crystal; symmetry; method; remark; result
HT-TiPtGe; -; r2SCAN + SOC; The undoped crystal's own electrons and holes change the coefficient by 10 μV/K or more up to 10²⁰ per cm³ at 300 K, up to 10²¹ at 600 K and up to 10²¹ at 900 K, and the second set's often at heavier doping and lower temperature too. Those values hang on the overlap, and on giving electrons and holes the same relaxation time. HSE06 gives these bands no gap; "undoped Seebeck coefficient at 300 K in the density-of-states scattering model -26 uV/K; undoped Seebeck coefficient at 600 K in the density-of-states scattering model -29 uV/K; undoped Seebeck coefficient at 900 K in the density-of-states scattering model -20 uV/K"
SrCd2As2; P-3m1, trigonal; r2SCAN + SOC; The undoped crystal's own electrons and holes change the coefficient by 10 μV/K or more up to 10¹⁸ per cm³ at 900 K, and the second set's often at heavier doping and lower temperature too. Those values hang on the gap, and on giving electrons and holes the same relaxation time. r2SCAN usually makes a gap too narrow. HSE06 gives these bands a gap of 0.84 eV; "undoped Seebeck coefficient at 600 K in the density-of-states scattering model -521 uV/K; undoped Seebeck coefficient at 900 K in the density-of-states scattering model -357 uV/K"